Calculated properties

[r2SCAN meta-GGA] Rb2KSbBr6 in Fm-3m: calculated density = 3.33 g/cm³, energy above the convex hull of competing phases = 66 meV atom⁻¹, E_coh per atom = 2.73 eV/atom
[r2SCAN meta-GGA] NdTh8 in I4/mmm, tetragonal: incompressibility = 53 GPa
[r²SCAN+rVV10] SbTe in P-3m1, trigonal: E_f = -0.11 eV/atom
[r²SCAN+rVV10] CdGd2Se4 in Fd-3m, cubic: net magnetic moment μ = 0.00 μB/atom
[r2SCAN meta-GGA] TiAl3-type Ga3Ta(001) slab: γ_surf = 1.36 J/m²
[r2SCAN meta-GGA] As12Co4Sr in Im-3, cubic: volume = 17.0 A^3/atom
[r²SCAN+rVV10] BeHg3Te4 in P-43m, cubic: incompressibility = 47 GPa
[the relaxation of a second structure type (r²SCAN)] RbS2Sc in R-3m, rhombohedral: theoretical shift in the Kohn–Sham gap upon conversion to the chalcopyrite polymorph = 1.27 eV, ΔV/V_0 (original phase → chalcopyrite) = 29.0 %
[r2SCAN meta-GGA] Al2O6Sr3 in I4/mmm, tetragonal: E_f = -3.17 eV/atom; vs measured: Al2O6Sr3 (Pa-3): formation enthalpy = -3544.7 kJ/mol (298 K)
[HSE06 hybrid DFT] MgSe4Zn3 in I-42m, tetragonal: volume = 23.9 A^3/atom
[DFT-LDA] AlBiMg14 in P-6m2, hexagonal: incompressibility = 43 GPa
[HSE06 hybrid DFT] Cd2HgMgS4 in I-42m, tetragonal: theoretical E_g^dir = 2.21 eV, theoretical electronic band gap E_g with SOC included = 2.20 eV
[r2SCAN meta-GGA] delta-AuSn: net magnetic moment μ = 0.00 μB/atom
[r2SCAN meta-GGA] Co2FeY2 in Immm, orthorhombic: E_f = -0.08 eV/atom
[r2SCAN meta-GGA] GaPtY in Pnma, orthorhombic: calculated density = 10.07 g/cm³, E_coh per atom = 5.42 eV/atom, density of states at the Fermi level = 0.521 per eV per atom
[diffusion Monte Carlo on cohesion (with LDA's fixed nodes, against r²SCAN)] BaCsI3 in Pnma, orthorhombic: cohesive energy correction ΔE_coh from diffusion quantum Monte Carlo = 0.14 eV/atom
[r²SCAN+rVV10] CdZn2O3 in Imm2: theoretical E_gap = 0.50 eV
[PBEsol+DMFT at 600 K with a fixed double counting] Ir2NbTi in I4/mmm, tetragonal, double counting: fixed, bands: pbesol, kelvin: 600: percentage of magnetic-ion-derived states at the poorer edge of the DMFT gap E_g, reported as 0 if E_g is zero or set by a wide band = 0.00 %
[GGA-PBEsol] Al3NiZr2 in R-3m, rhombohedral: theoretical E_gap = 0.00 eV
[r2SCAN meta-GGA] TiPt6Al in Fm-3m: shear modulus G = 107 GPa, Young's modulus of elasticity = 282 GPa
[r2SCAN meta-GGA] chalcopyrite As2SnZn(102) slab: γ_surf = 0.70 J/m²
[r2SCAN meta-GGA] Nb5Se4 in I4/m: volume = 18.9 A^3/atom
[r2SCAN meta-GGA] NbNi9Sc2(10-10) slab in P63/mmc, hexagonal, nonmagnetic calculation: workfunction = 4.45 eV
[r2SCAN meta-GGA] CaPd3Si2 in C2/m, monoclinic: −ΔE_rxn for N2 uptake = 3.67 eV per molecule, relative mass taken up as N2 in the first step = 1.7 %